We ran r2SCAN+rVV10 on the ligand transfer F* + HBr → Br* + HF, which hands Br to a top Si atom (originally bonded to 3 N and 1 F) on Si₃N₄(0001) (beta phase) with surface concentrations of 6.0 × 10¹⁴ F/cm² and 6.0 × 10¹⁴ NH/cm² (1.50 nm² cell) and found that its length of the newly formed Br-Si bond in the product is 2.25 Å.

We ran ωB97M-V without VV10//ωB97X-D3(BJ) on gaseous GaMe2(iPr-amd) (name: (N,N'-diisopropylacetamidinato)dimethylgallium) (remark: not checked against measurements) and found that its static electronic polarizability (α_xx + α_yy + α_zz)/3 is 25.1 Å^3.

When Ga on Si's site next to Ga on Si's site in diamond cubic Si (Fd-3m) (net spin 1 μB at charge -1 and 0 μB at charge -2) is calculated with HISS (remark: the pair isn't bound at some charges; such values missed their lab check), the lattice relaxation energy in charge state -1, starting from the relaxed structure of charge state -2 is 0.24 eV, the dimensionless Huang–Rhys coupling constant S for the defect relaxing in charge state -1 from its charge -2 geometry is 10, the ħΩ (charge -1, -1/-2 configuration coordinate) is 24 meV, the lattice relaxation energy in charge state -2, starting from the relaxed structure of charge state -1 is 0.27 eV, the dimensionless Huang–Rhys coupling constant S for the defect relaxing in charge state -2 from its charge -1 geometry is 9.1 and the ħΩ (charge -2, -1/-2 configuration coordinate) is 30 meV.

We ran r2SCAN with half a core hole on an O atom (neighbours Ga at 1.86 Å (which has 4 O), Ga at 1.92 Å (5 O), In at 2.05 Å (5 O)) in amorphous InGaO_x (In/Ga = 1/5) (defect-free, quenched sample 1, 1 eV broadening, energy scale calibrated to ZnO's measured peak) (remark: not checked against measurements; a learned potential made the glass) and found that its O K-edge absorption cross section at the 1st of 2 peaks is 0.80 Mb and its σ_peak (O K-edge, 2nd of 2 peaks) is 1.06 Mb.